r2SCAN meta-GGA gives O₃PtSr (Cmcm, No. 63) (evaluated at temperature T = 600 K) a 3rd-order/2nd-order force ratio in percent for thermal displacements with classical statistics of 20, a four-phonon scattering as a percentage of all scattering of heat-carrying phonons of 10 and a percentage contribution of tunneling to thermal conductivity of 2. r2SCAN+rVV10 gives CeRb₂S₆Sc₂ (C2/m, No. 12) (evaluated at temperature T = 600 K) a 3rd-order/2nd-order force ratio in percent for thermal displacements with classical statistics of 27, a four-phonon scattering as a percentage of all scattering of heat-carrying phonons of 13 and a percentage contribution of tunneling to thermal conductivity of 19. r2SCAN meta-GGA gives alpha-PbO2-type GeO₂ (evaluated at temperature T = 300 K) a 3rd-order/2nd-order force ratio in percent for thermal displacements with classical statistics of 11, a four-phonon scattering as a percentage of all scattering of heat-carrying phonons of 2 and a percentage contribution of tunneling to thermal conductivity of 1. r2SCAN+rVV10 predicts that BaCuErSe₃ (Cmcm, No. 63) (evaluated at temperature T = 300 K) has a 3rd-order/2nd-order force ratio in percent for thermal displacements with classical statistics of 20, a four-phonon scattering as a percentage of all scattering of heat-carrying phonons of 9 and a percentage contribution of tunneling to thermal conductivity of 5. r2SCAN+rVV10 gives AuO₅Se₂ (C2/c, No. 15) (evaluated at temperature T = 300 K) a 3rd-order/2nd-order force ratio in percent for thermal displacements with classical statistics of 16, a four-phonon scattering as a percentage of all scattering of heat-carrying phonons of 8 and a percentage contribution of tunneling to thermal conductivity of 8. r2SCAN+rVV10 gives BaP₂Si (C2/c, No. 15) (evaluated at temperature T = 300 K) a 3rd-order/2nd-order force ratio in percent for thermal displacements with classical statistics of 17, a four-phonon scattering as a percentage of all scattering of heat-carrying phonons of 17 and a percentage contribution of tunneling to thermal conductivity of 21. r2SCAN+U gives CrMoO₆V₂ (R3, No. 146) (evaluated at temperature T = 300 K) a 3rd-order/2nd-order force ratio in percent for thermal displacements with classical statistics of 15, a four-phonon scattering as a percentage of all scattering of heat-carrying phonons of 2 and a percentage contribution of tunneling to thermal conductivity of 1. r2SCAN meta-GGA predicts that 8H-SZn (evaluated at temperature T = 600 K) has a 3rd-order/2nd-order force ratio in percent for thermal displacements with classical statistics of 29, a four-phonon scattering as a percentage of all scattering of heat-carrying phonons of 30 and a percentage contribution of tunneling to thermal conductivity of 3. r2SCAN+U gives MgMn₂O₆Sn (R3, No. 146) (evaluated at temperature T = 600 K) a 3rd-order/2nd-order force ratio in percent for thermal displacements with classical statistics of 21, a four-phonon scattering as a percentage of all scattering of heat-carrying phonons of 8 and a percentage contribution of tunneling to thermal conductivity of 12. r2SCAN+rVV10 predicts that Be₂MgTe₃ (Cc, No. 9) (evaluated at temperature T = 300 K) has a 3rd-order/2nd-order force ratio in percent for thermal displacements with classical statistics of 19, a four-phonon scattering as a percentage of all scattering of heat-carrying phonons of 10 and a percentage contribution of tunneling to thermal conductivity of 1. r2SCAN meta-GGA predicts that Ba₄NaO₁₂Ru₃ (P6₃mc, No. 186) (evaluated at temperature T = 300 K) has a 3rd-order/2nd-order force ratio in percent for thermal displacements with classical statistics of 17, a four-phonon scattering as a percentage of all scattering of heat-carrying phonons of 9 and a percentage contribution of tunneling to thermal conductivity of 16. r2SCAN+U predicts that La₅Mo₂O₁₂ (P1, No. 1) (evaluated at temperature T = 600 K) has a 3rd-order/2nd-order force ratio in percent for thermal displacements with classical statistics of 24, a four-phonon scattering as a percentage of all scattering of heat-carrying phonons of 8 and a percentage contribution of tunneling to thermal conductivity of 26. r2SCAN meta-GGA predicts that eta-Mn₃N₂ (evaluated at temperature T = 300 K) has a 3rd-order/2nd-order force ratio in percent for thermal displacements with classical statistics of 17, a four-phonon scattering as a percentage of all scattering of heat-carrying phonons of 12 and a percentage contribution of tunneling to thermal conductivity of 1. r2SCAN meta-GGA gives pyrite-type F₂Mg (evaluated at temperature T = 300 K) a 3rd-order/2nd-order force ratio in percent for thermal displacements with classical statistics of 17, a four-phonon scattering as a percentage of all scattering of heat-carrying phonons of 6 and a percentage contribution of tunneling to thermal conductivity of 9. r2SCAN meta-GGA predicts that KNdO₈W₂ (C2/m, No. 12) (evaluated at temperature T = 600 K) has a 3rd-order/2nd-order force ratio in percent for thermal displacements with classical statistics of 20, a four-phonon scattering as a percentage of all scattering of heat-carrying phonons of 12 and a percentage contribution of tunneling to thermal conductivity of 27. r2SCAN meta-GGA predicts that α-B₆O (evaluated at temperature T = 300 K) has a 3rd-order/2nd-order force ratio in percent for thermal displacements with classical statistics of 11, a four-phonon scattering as a percentage of all scattering of heat-carrying phonons of 1 and a percentage contribution of tunneling to thermal conductivity of 0.00.